First-principles data

Q: What does ωB97M-V//ωB97X-D3(BJ) give for the gas-phase dissociation HfCpBr2⁻ → HfBr2⁻ + Cp (remark: not checked against measurements; a ground state's spin is unsure)?
A: The E_diss at 0 K is 4.07 eV.

Q: What does transition-state theory on r2SCAN+rVV10 give for the reaction O-H* + HfI4 → O-HfI3* + HI at a full inhibitor layer of butanethiol (bound by BuSH + OH* → C4H9S* + H2O; 3.3 per nm²), less one molecule per cell, on non-crystalline HfO2 with 6.7 surface OH groups per square nanometer (1.19 nm² surface unit cell, gas-phase pressure of 10 Pa) (remark: not checked against measurements; an unconfirmed saddle; one patch of a glass that a learned potential made; the separated products may be too high; with estimated vibrations)?
A: The log₁₀ of the net reaction rate per surface site (s⁻¹) at 150 °C, side reactions ignored is 3.1, the log₁₀ of the net reaction rate per surface site (s⁻¹) at 250 °C, side reactions ignored is 3.9 and the log₁₀ of the net reaction rate per surface site (s⁻¹) at 350 °C, side reactions ignored is 3.8.